Calculated properties

crystal	space group	case	functional	lattice constant a [Å]	density [g/cm³]	mean distance to the nearest neighbour [Å]	mean distance from the Rb site to its 8 nearest neighbours [Å]	measured
trirubidium antimonide	#225	at p = 2 GPa	LDA	8.231	4.504	3.564	3.564	Rb3Sb (cubic) at ambient pressure: density = 3.64 g/cm³ (X-ray density)